Simulation summary

Task: estimate the TASK result for interstitial O near the Si(001)/HfSiO4 interface (0.8 Å into the amorphous HfSiO4 from interface 2, the lower (001) face of Si against HfSiO4, bonded to 2 Hf at charge 0, bonded to 1 Hf + 1 Si at charge -2) (remark: one site in one model; includes a wider rearrangement of the stack; the defect moves or rebonds away from this site; its depth differs with its charge; the same calculation in HSE06 missed its lab check).
Answer: 0/-2 trap level above the silicon valence band edge 0.12 eV

Task: estimate the TASK result for O_i near the SiO2/Si(001) interface, biaxially compressed by 1.5% (0.1 Å into Si, measured from interface 1, 2 Si bonds (q = 0), 2 Si bonds (q = -2)) (remark: one site in one model; a metastable level in HSE06; its rebonding leaves an atom further out short of a bond; the same calculation in HSE06 missed its lab check).
Answer: -1/-2 trap level above the silicon valence band edge 0.78 eV

Q: What does HSE give for sulfur substituting for silicon with added hydrogen close to the interface between Si3N4 and Si(001) (distance from interface 1 into the Si: 3.3 Å) (remark: one site in one model; a metastable level; this method missed its lab check)?
A: The +3/+2 trap level above the silicon valence band edge is 0.20 eV.

Task: estimate the TASK result for interstitial O near the interface of HfO2 on Si(001) (0.7 Å into the Si from interface 1, the upper (001) face of Si against HfO2, bonded to 2 Hf + 1 Si at charge 0, bonded to 3 Hf at charge -2) (remark: one site in one model; a metastable level in HSE06; includes a wider rearrangement of the stack; its rebonding leaves an atom further out short of a bond; not converged with the cell's size; its depth differs with its charge; the same calculation in HSE06 missed its lab check).
Answer: -1/-2 trap level above the silicon valence band edge 0.12 eV

Task: estimate the HSE result for a Si vacancy near the interface of Si4O5N2 on Si(001) (1.0 Å into the Si from interface 1) (remark: one site in one model; this method missed its lab check).
Answer: +1/0 trap level above the silicon valence band edge 0.40 eV

Q: What does r²SCAN give for interstitial H near the interface of Hf0.5Zr0.5O2/SiO2 on Si(001) (0.7 Å into the amorphous SiO2 from interface 1, the upper (001) face of Si against SiO2, bonded to 2 Si at charge +1, bonded to 1 Si at charge -1) (remark: one site in one model; not converged with the cell's size; its depth differs with its charge; the same calculation in HSE06 missed its lab check)?
A: The +1/-1 trap level above the silicon valence band edge is 0.45 eV.

Q: What does HSE give for a single Si vacancy in the near-interface region of Si2N2O on (001)-oriented Si (3.5 Å deep on the Si side of interface 1, 4 Si bonds at the site) (remark: one site in one model; one charge is only metastable; this method missed its lab check)?
A: The -2/-3 trap level above the silicon valence band edge is 1.53 eV, the thermodynamic transition level (-2/-3), energy below the conduction band minimum of Si is -0.40 eV, the (-2/-3) charge transition level above the VBM of amorphous Si2N2O is 3.02 eV and the thermodynamic transition level (-2/-3), energy below the conduction band minimum of amorphous Si2N2O is 1.99 eV.

Q: What does HISS give for an O vacancy near the interface of Al2O3 on Si(001) (0.5 Å into the amorphous Al2O3 from interface 2, the lower (001) face of Si against Al2O3, at a site bonded to 1 Al + 1 Si) (remark: one site in one model; one charge is only metastable; includes a wider rearrangement of the stack; not converged with the cell's size; a lower structure may be missing; the same calculation in HSE06 missed its lab check)?
A: The +2/0 trap level above the silicon valence band edge is -0.05 eV.